formula  symmetry  functional  remark  Cu6ZnO8–Ag6ZnO8 mixing energy (Fm-3m endmembers as reference) [meV per atom]
Cu5AgZnO8  No. 71  MACE-MPA-0 (machine-learned potential)  doubtful: the cell and its end members may not have kept one structure  -1.516